Calculated properties

sodium titanium vanadium oxide (NaTi<sub>2</sub>V<sub>6</sub>O<sub>13</sub>) (P1, #1) was studied in r2SCAN, where its maximum spin magnetic moment on a single atom equals 2.140 μ_B.